{"compound": "SrAgCrSe3", "space_group": "No. 11", "system": "neutral selenium antisite on the silver site, 24-atom cell", "method": "MVS", "remark": "doubtful: the moment doesn't fit the electron count, so bands are partly filled on this k-mesh", "total magnetization of the cell [μ_B]": 12.33, "largest local spin magnetic moment μ_spin [μ_B]": 3.439}
{"compound": "Ga5Al2As5Sb2", "space_group": "No. 8", "system": "neutral antimony vacancy (next to 3 Al and 1 Ga), 42-atom cell", "method": "LDA", "remark": "doubtful: the moment doesn't fit the electron count, so bands are partly filled on this k-mesh", "total magnetization of the cell [μ_B]": 0.754, "largest local spin magnetic moment μ_spin [μ_B]": 0.177}
{"compound": "SiO2", "space_group": "No. 2", "system": "beryllium incorporated on the silicon sublattice (site 1 of 2), 1 in 12", "method": "PBEsol", "total magnetization of the cell [μ_B]": 2, "largest local spin magnetic moment μ_spin [μ_B]": 0.354}
{"compound": "alpha-CuI2O6", "system": "fluorine incorporated on the oxygen sublattice (site 3 of 6), 1 in 24", "method": "HLE16", "total magnetization of the cell [μ_B]": 2.996, "largest local spin magnetic moment μ_spin [μ_B]": 0.458}
{"compound": "Hg2ZnSeTe2", "space_group": "No. 156", "system": "neutral selenium antisite on the mercury site (next to 4 Te), 24-atom cell", "method": "LDA", "total magnetization of the cell [μ_B]": 1.914, "largest local spin magnetic moment μ_spin [μ_B]": 0.786}
{"compound": "LiNbO3-type ZnTiO3", "space_group": "R3c", "system": "Cr substituting for Ti, 1 in 8", "method": "r2SCAN+rVV10", "total magnetization of the cell [μ_B]": 2, "largest local spin magnetic moment μ_spin [μ_B]": 1.753}
{"compound": "ZrMo2O8", "space_group": "C2/c", "system": "V substituting for Mo, 1 in 8", "method": "PBEsol", "remark": "doubtful: the cell isn't fully relaxed", "total magnetization of the cell [μ_B]": 1, "largest local spin magnetic moment μ_spin [μ_B]": 0.447}
{"compound": "Lu2TaNbO8", "space_group": "No. 3", "system": "neutral lutetium vacancy (site 2 of 2), 24-atom cell", "method": "PBEsol", "total magnetization of the cell [μ_B]": 2.996, "largest local spin magnetic moment μ_spin [μ_B]": 0.484}
{"compound": "antifluorite Mg2C", "system": "germanium incorporated on the magnesium sublattice, 1 in 32", "method": "r2SCAN+rVV10", "remark": "doubtful: the moment doesn't fit the electron count, so bands are partly filled on this k-mesh", "total magnetization of the cell [μ_B]": 0.963, "largest local spin magnetic moment μ_spin [μ_B]": 0.010}
{"compound": "La2Cu2O5", "space_group": "No. 55", "system": "gadolinium incorporated on the lanthanum sublattice, 1 in 8", "method": "HSE12s", "remark": "doubtful", "total magnetization of the cell [μ_B]": 1}
{"compound": "K4ThO4", "space_group": "No. 12", "system": "neutral oxygen interstitial, 27-atom cell", "method": "r2SCAN+rVV10", "total magnetization of the cell [μ_B]": 2, "largest local spin magnetic moment μ_spin [μ_B]": 0.922}
{"compound": "BaB2SnO6", "space_group": "No. 148", "system": "bismuth incorporated on the tin sublattice, 1 in 4", "method": "mBJ", "total magnetization of the cell [μ_B]": 1, "largest local spin magnetic moment μ_spin [μ_B]": 0.146}